Calculated properties

- LiAg3Rh2O6 (lithium silver rhodium oxide) (space group C2/m), +4.5% uniaxial strain along [001], other dimensions held: DFT (PBE) avg. NN distance rNN 2.075 Å, minimum distance from Rh to its nearest neighbors 2.015 Å, longest Rh–neighbour distance in the first coordination sphere 2.019 Å
- cesium strontium trifluoride (space group R-3c): DFT (PBEsol) (remark: doubtful) avg. NN distance rNN 2.507 Å, cell length c 16.18 Å
- Lu3InGaN5 (lutetium indium gallium nitride) (space group R3m), on the lattice of Sc3InGaN5: DFT-LDA avg. NN distance rNN 2.196 Å, mean distance d_avg of the 6 nearest atoms from the Lu site 2.232 Å
- cadmium monoxide (space group Pmn2_1), on the lattice of SnO: PBE+D3(BJ) (remark: doubtful) avg. NN distance rNN 2.262 Å, mean distance d_avg of the 3 nearest atoms from the Cd site 2.277 Å
- Ga6Al2TeSe7 (space group P3m1), +1% biaxial strain in the (10-10) plane, other dimensions held: r2SCAN+D3(BJ) avg. NN distance rNN 2.466 Å, minimum distance from Al to its nearest neighbors 2.453 Å, longest Al–neighbour distance in the first coordination sphere 2.486 Å
- Zr2Ti2CrN5 (zirconium titanium chromium nitride) (space group Immm), +4.5% uniaxial strain along [100], other dimensions held: DFT (PBEsol) avg. NN distance rNN 2.164 Å, minimum distance from Cr to its nearest neighbors 2.183 Å, longest Cr–neighbour distance in the first coordination sphere 2.198 Å
- rutile-type ruthenium oxide, -3.6% biaxial strain in the (001) plane, other dimensions held: DFT (PBEsol) avg. NN distance rNN 1.877 Å, minimum distance from Ru to its nearest neighbors 1.877 Å, longest Ru–neighbour distance in the first coordination sphere 1.936 Å
- Ti2SnMoS8 (space group C2/m), +5.4% shear strain between [010] and [100]: DFT (PBEsol) avg. NN distance rNN 2.409 Å, minimum distance from S to its nearest neighbors 2.388 Å, longest S–neighbour distance in the first coordination sphere 2.616 Å
- HfMoCN (space group R3m), on the lattice of TiMoCN: r2SCAN meta-GGA avg. NN distance rNN 2.130 Å, mean distance d_avg of the 6 nearest atoms from the Hf site 2.164 Å
- Tl2Ga2SeSTe2, 2D slab: DFT (PBE) avg. NN distance rNN 2.674 Å, vertical height h between the lowest and highest atoms 5.299 Å, unit cell dimension a 4.124 Å, unit-cell edge length b 7.138 Å, mean distance d_avg of the 4 nearest atoms from the Tl site 2.685 Å
- MgCuO2 (magnesium copper oxide) (space group P4mm), on the lattice of MgSnO2: rev-vdW-DF2 avg. NN distance rNN 1.967 Å, mean distance d_avg of the 4 nearest atoms from the Cu site 1.971 Å
- Fe5Ni (space group P-6m2), on the lattice of Ru5Ni: DFT (PBE) avg. NN distance rNN 2.611 Å, mean distance d_avg of the 12 nearest atoms from the Fe site 2.672 Å
- Y4AlN5 (yttrium aluminum nitride) (space group C2/m), on the lattice of Sc4AlN5: DFT (PBE) avg. NN distance rNN 2.165 Å, mean distance d_avg of the 6 nearest atoms from the Y site 2.258 Å
- Fe6AlSbN2 (space group I-42m), on the lattice of Fe6AlAsN2: DFT (PBE) (remark: doubtful: the cell's symmetry or starting geometry may have kept it from a lower structure) avg. NN distance rNN 2.011 Å, mean distance d_avg of the 8 nearest atoms from the Sb site 2.636 Å
- Mn-Au-Al compound Mn2AuAl (space group Pmmm), +1.5% biaxial strain in the (001) plane, other dimensions held: DFT (PBEsol) avg. NN distance rNN 2.652 Å, minimum distance from Au to its nearest neighbors 2.711 Å, longest Au–neighbour distance in the first coordination sphere 2.844 Å
- Rb3La2P3 (rubidium lanthanum phosphide) (space group R-3m), on the lattice of Rb3Y2P3: DFT (PBEsol) avg. NN distance rNN 3.021 Å, mean distance d_avg of the 3 nearest atoms from the La site 2.703 Å
- GeSi2N4 (space group P21/m), +4.5% shear strain between [010] and [100]: DFT (PBE) avg. NN distance rNN 1.756 Å, minimum distance from Ge to its nearest neighbors 1.829 Å, longest Ge–neighbour distance in the first coordination sphere 1.865 Å
- SrHfTe6 (strontium hafnium telluride), 2D slab, +1% biaxial strain in its plane: DFT (PBEsol) avg. NN distance rNN 3.066 Å, vertical height h between the lowest and highest atoms 9.071 Å, minimum distance from Te to its nearest neighbors 2.905 Å, longest Te–neighbour distance in the first coordination sphere 3.779 Å
- B-tantalum(V) oxide (space group C2/c), +4.5% shear strain between [001] and [010]: r2SCAN meta-GGA avg. NN distance rNN 1.890 Å, minimum distance from Ta to its nearest neighbors 1.833 Å, longest Ta–neighbour distance in the first coordination sphere 2.245 Å
- ZnSnCSe (space group I2_12_12_1), +1.5% uniaxial strain along [010], other dimensions held: DFT (PBE) avg. NN distance rNN 2.245 Å, minimum distance from C to its nearest neighbors 2.071 Å, longest C–neighbour distance in the first coordination sphere 2.194 Å
- GeBiGaTe4 (space group P2), on the lattice of GeBiSbTe4: DFT (PBE) avg. NN distance rNN 2.793 Å, mean distance d_avg of the 6 nearest atoms from the Ga site 3.077 Å
- MnTaC2 (space group Amm2), on the lattice of MnVC2: DFT (PBEsol) avg. NN distance rNN 1.804 Å, mean distance d_avg of the 15 nearest atoms from the Ta site 2.407 Å
- Ti2V2Mn2FeCo (space group P4mm), +2% uniaxial strain along [001], other dimensions held: DFT (PBEsol) avg. NN distance rNN 2.484 Å, minimum distance from Co to its nearest neighbors 2.508 Å, longest Co–neighbour distance in the first coordination sphere 3.065 Å
- In2TeSe (space group P-6m2), +4.5% biaxial strain in the (0001) plane, other dimensions held: r2SCAN+D3(BJ) avg. NN distance rNN 2.785 Å, minimum distance from Te to its nearest neighbors 2.860 Å, longest Te–neighbour distance in the first coordination sphere 2.861 Å
- GaFeO3 (gallium iron oxide) (space group R-3), -4.5% uniaxial strain along [1-100], other dimensions held: DFT (PBEsol) avg. NN distance rNN 1.898 Å, minimum distance from Ga to its nearest neighbors 1.896 Å, longest Ga–neighbour distance in the first coordination sphere 2.059 Å
- Ti2Sn3S10 (titanium tin sulfide) (space group C2/m), +2.25% uniaxial strain along [010], other dimensions held: PBE+D3(BJ) avg. NN distance rNN 2.482 Å, minimum distance from S to its nearest neighbors 2.320 Å, longest S–neighbour distance in the first coordination sphere 2.626 Å
- Nb2ReS6 (niobium rhenium sulfide), 2D slab: DFT (PBEsol) avg. NN distance rNN 2.407 Å, vertical height h between the lowest and highest atoms 3.139 Å, unit cell dimension a 3.236 Å, unit-cell edge length b 16.75 Å, mean distance d_avg of the 6 nearest atoms from the Nb site 2.445 Å
- In3GaS6 (space group R3), +1.5% uniaxial strain along [11-20], other dimensions held: DFT (PBE) avg. NN distance rNN 2.535 Å, minimum distance from Ga to its nearest neighbors 2.449 Å, longest Ga–neighbour distance in the first coordination sphere 2.616 Å
- NaMnAsO4 (space group Pnma), +3.6% shear strain between [010] and [100]: DFT (PBE) (remark: not the ground state) avg. NN distance rNN 1.865 Å, minimum distance from As to its nearest neighbors 1.703 Å, longest As–neighbour distance in the first coordination sphere 1.740 Å
- Ta2NbC3 (tantalum niobium carbide) (space group P-6), on the lattice of Ta2NbN3: DFT (PBE) avg. NN distance rNN 2.133 Å, mean distance d_avg of the 5 nearest atoms from the C site 2.152 Å
- MgZnSi2O6 (space group R3), on the lattice of CdZnSi2O6: DFT (PBEsol) avg. NN distance rNN 1.849 Å, mean distance d_avg of the 6 nearest atoms from the Mg site 2.191 Å
- BaPbSn2O6 (barium lead tin oxide) (space group Amm2), -4.5% biaxial strain in the (100) plane, other dimensions held: r2SCAN meta-GGA avg. NN distance rNN 2.119 Å